{"compound": "InGaZnO4 in a low-density amorphous state at 4.75 g/cm³", "system": "metal with a share of the trapped electrons at interstitial H (charge -1; with two electrons trapped on metals)", "method": "HSE06 ΔSCF on r2SCAN geometries", "remark": "not checked against measurements; a learned potential made the glass; without the cell's charged background, about 0.2 eV higher per unit of positive charge; some sites may ionize in a larger cell; some sites include a lasting rearrangement of the glass; most sites are probably less stable than at charge +1", "In 3d BE shift vs. the defect-free film's In mean (average of the 3 sites with 5 O as bonded neighbors) [eV]": -0.76}